| Formula | System | Functional | Remark | Electric quadrupole coupling constant C_Q of the O-17 nucleus [MHz] |
|---|---|---|---|---|
| amorphous InGaZnO4 (cooled at 3 K/ps) | O atom (bonded to 3 In and 1 Ga; 3.40 Å from the defect) at an O vacancy holding one H (charge -1; as H on metal; the missing O was bonded to 3 In; nearest metals In at 1.9 Å, In at 1.9 Å, In at 2.0 Å, Zn at 2.9 Å and Ga at 3.5 Å) | LAK on r²SCAN geometries | such values missed their lab check; a learned potential made the glass; metals trap two of the electrons, and in HSE06 such forms are almost never as stable as charge +1; includes a lasting rearrangement of the glass | -2.36 |